[RPBE//rev-vdW-DF2] MoO2Cl2* → MoO2Cl* + Cl* on Mo3Si(110), Si-terminated, 7.4 CH3 nm⁻² precoverage, in-plane cell area 1.35 nm² (remark: the surface itself rearranges; the layer rearranges into a higher form than its reference, and a lower one may exist; the layer has a lower arrangement that the search missed; the saddle has no imaginary mode on a rigid slab; the reactant is unbound in this method, so this means little): activation energy from the adsorbed reactant = 0.78 eV
[LAK on r2SCAN geometries] amorphous Ga-Zn oxide (Ga:Zn = 1:5), O atom (bonded to 4 Zn at 1.87 to 2.13 Å), defect-free, quenched sample 5 (remark: such values missed their lab check; a learned potential made the glass): ¹⁷O C_Q = -1.69 MHz
[transition-state theory on RPBE with PBEsol's prefactor] a single Sb adatom at an A step (with a square microfacet) of Pt(111) (remark: the same calculation in r2SCAN+rVV10 missed its lab check on barriers; the prefactor is assumed, and may be tenfold off): Γex per path for step descent at 25 °C = 20000 s⁻¹, Γex per path for step descent at 100 °C = 840000 s⁻¹, Γex per path for step descent at 250 °C = 5.9e+07 s⁻¹, Γex per path for step descent at 400 °C = 6.3e+08 s⁻¹
[r2SCAN on r2SCAN+rVV10 geometries] F-covered AlN(0001) (3 F per 4 topmost Al), surface Al atom (bonded to 3 N and F; 1.8 Å below the adsorbate-free surface's top heavy atom) beside intact adsorbed H2O, surface coverage 1.00 nm⁻² (remark: the slab has an unscreened polarization field; a bond of the surface opens): ground-state Bader charge of Al = 2.42 e, Bader charge on Al in the core-hole state, including the charge of the hole = 2.67 e
[r2SCAN+rVV10] TeO2 (amorphous), reaction Te-O + HF → Te-F + H-O of one molecule with one Te-O bond, before the molecule arrives, at one 2.13 Å bond selected for its low-energy transition state, attacked Te coordinated to 4 O, leaving O to 2 Te at 112° to that bond (remark: a learned potential made the glass): Bader atomic charge Q of the attacked tellurium centre = 2.31 e, partial charge (Bader) on the leaving O = -1.16 e
[transition-state theory on PBEsol with r2SCAN+rVV10's prefactor] Cu monomer on Au(100) (remark: the same calculation in r2SCAN+rVV10 missed its lab check on barriers; the prefactor is assumed, and may be tenfold off): per-path rate constant for adatom exchange with a surface atom at 25 °C = 1.3e+06 s⁻¹, per-path rate constant for adatom exchange with a surface atom at 100 °C = 2.7e+07 s⁻¹, per-path rate constant for adatom exchange with a surface atom at 250 °C = 8.3e+08 s⁻¹, per-path rate constant for adatom exchange with a surface atom at 400 °C = 5.6e+09 s⁻¹
[r2SCAN-D4//ωB97X-D3(BJ)] the gas-phase protolysis ReCl5 + HI → ReCl4I + HCl (remark: the same calculation in ωB97M-V missed its lab check on transition metals' reaction enthalpies; strong spin-orbit coupling is left out): ΔH_rxn at 298 K = -12.4 kJ/mol
[rev-vdW-DF2] β-Si3N4(0001) with 6.0 NH2 and 6.0 NH per nm², band of the antisymmetric N-H stretch of weakly hydrogen-bonded NH2 bonded to Si (5 modes per cell) at the reacting site before the step Ru(dmbd)(CO)3 → Ru(dmbd)(CO)2* + CO (dmbd = 2,3-dimethylbutadiene), 1.5 nm² cell: mean bond length ⟨r⟩ of the stretching bonds = 1.021 Å
[r2SCAN+rVV10//rev-vdW-DF2] the reaction SiCl4* → SiCl3* + Cl* on Si-terminated tetragonal MoSi2(112) precovered with 5.6 I per nm², 1.24 nm² cell (remark: the same calculation in rev-vdW-DF2 missed its lab check on clean surfaces' barriers; the barrier may be too high, as the path starts above the reactants' lowest state; the surface itself rearranges; the layer rearranges into a higher form than its reference, and a lower one may exist; the search may have missed a lower arrangement of the layer): saddle-point energy with respect to the gaseous reactant = 2.10 eV
[r2SCAN] TaN (space group P-6m2), osmium diffusing by the vacancy mechanism, substitutional on the N site, paired with a N vacancy, chemical potentials limited by the elemental phases or spontaneous vacancy formation, competing compounds neglected (remark: this method missed its lab check; may not be converged with the cell's size; diffusion in real samples may be far faster): activation energy of diffusion with equilibrium vacancies, Ta-rich = 4.09 eV, activation energy of diffusion with equilibrium vacancies, N-rich = 6.75 eV
[r2SCAN] amorphous In-Ga-Zn oxide (In:Ga:Zn = 3:2:1), In atom (bonded to 5 O; 2.62 Å from the defect) at interstitial H (charge +1; as a hydroxyl; nearest metals In at 2.5 Å, In at 2.5 Å, In at 2.6 Å, In at 3.1 Å and Ga at 3.3 Å) (remark: not checked against measurements; a learned potential made the glass; without the cell's charged background, about 0.2 eV higher per unit of positive charge; with the core hole its sign may differ): In 1s BE shift (initial state only) vs. mean In BE of the defect-free film = 0.03 eV, defect-induced initial-state shift in the In 1s binding energy of the same atom = 0.27 eV
[r2SCAN+rVV10] polar Pca2₁ HfO2 containing Y on 6.25% of cation sites together with compensating O-site vacancies on 1.56% of O sites, (001)-oriented film at +2% biaxial strain, single Hf30Y2O63 special quasirandom structure: mean anion polar displacement (fluorite reference) = 0.251 Å
[PBEsol] H-terminated Si(100)-(2×1) (one H per dimer atom), band of the C-N stretch of N bonded to C and Mo (mixed with the rock of CH3 bonded to C; skeletal bend at C bonded to three C and N; the 2nd highest in wavenumber of 3 such; one mode per cell) at the reacting site after the step Si-H* + Mo(NtBu)2(NMe2)2 → Si-Mo(NtBu)2(NMe2)* + HNMe2, in-plane cell area of 1.2 nm² (remark: the product may have lower forms): wave number (harmonic) = 1189 cm-1
[r2SCAN+rVV10] CF2 on the α-Al2O3(1-102) facet, hydroxylated with 4.1 terminal and 4.1 bridging OH per nm², intact molecule, surface coverage 0.82 nm^-2 (remark: at best metastable, as a reacted form is lower in r2SCAN+rVV10): net atoms-in-molecules (Bader) charge on the adsorbate = -0.27 e, E_vac(after adsorption) − E_vac(before adsorption) = 0.02 eV
[HSE06] GaAs, arsenic vacancy defect adjacent to a gallium-on-arsenic antisite defect, charge 0, spin 1/2, about C1 symmetry, nucleus: Ga with 4 Ga at 2.41 to 2.58 Å, part of the defect and with the most spin (remark: the isotropic part lacks core polarization): Fermi contact term for ⁶⁹Ga = -56.6 MHz, ⁶⁹Ga anisotropic hyperfine parameter b (A∥ = a + 2b) = 72.7 MHz
[HSE06] α-quartz SiO2 (space group P3221), C on O's site next to P on Si's site, net spin 2 μB at charge +1 and 1 μB at charge 0 (remark: such values missed their lab check): energy released on relaxing charge state +1 from the equilibrium geometry of charge state 0 to its own = 1.33 eV, Huang–Rhys factor on the q = +1 potential energy surface, starting from the q = 0 structure = 23, effective vibrational energy ħΩ of the charge +1 state along the +1/0 configuration coordinate = 49 meV, energy released on relaxing charge state 0 from the equilibrium geometry of charge state +1 to its own = 1.38 eV, Huang–Rhys factor on the q = 0 potential energy surface, starting from the q = +1 structure = 23, effective vibrational energy ħΩ of the charge 0 state along the +1/0 configuration coordinate = 50 meV